Computed values

rhombohedral Sr$_6$CaZr(BO$_3$)$_6$ [R$\bar{3}$], Li substituting for Sr, under the most favorable growth conditions for the defect | r²SCAN with HSE06 band edges (remark: further charges may be stable) | charge-state 0 formation energy (E$_F$ at the VB maximum): 1.62 eV | charge-state -1 formation energy (E$_F$ at the VB maximum): 3.26 eV
defect chalcopyrite ZnGa$_2$S$_4$, H at an interstitial site, under the most favorable growth conditions for the defect | r²SCAN with HSE06 band edges | charge-state +1 formation energy (E$_F$ at the VB maximum): -0.46 eV | charge-state -1 formation energy (E$_F$ at the VB maximum): 4.64 eV
orthorhombic ZnAlON [Pmc2$_1$], C substituting for N, Δμ from equilibrium with the host's decomposition products | r²SCAN with HSE06 band edges | charge-state +1 formation energy (E$_F$ at the VB maximum): 3.59 eV | charge-state 0 formation energy (E$_F$ at the VB maximum): 4.46 eV | charge-state -1 formation energy (E$_F$ at the VB maximum): 6.30 eV
rhombohedral ordered Mg$_{0.5}$Zn$_{0.5}$O [R$\bar{3}$m], Li substituting for Mg, under the most favorable growth conditions for the defect | r²SCAN with HSE06 band edges (remark: further charges may be stable) | charge-state +1 formation energy (E$_F$ at the VB maximum): 1.59 eV | charge-state 0 formation energy (E$_F$ at the VB maximum): 1.12 eV | charge-state -1 formation energy (E$_F$ at the VB maximum): 2.00 eV